Simulation summary

revPBE predicts that Cd1 Te1 (+1.2% uniaxial deformation along [110]) has an electron effective mass m* of 0.07 mₑ. Experiment gives unstrained Cd1 Te1 (zincblende, F-43m) an electron mass of 0.1 m_e.

AM05 predicts that tetragonal Al1 As6 In5 in P-4m2 (at 6 gigapascals) has an electron effective mass m* of 0.04 mₑ.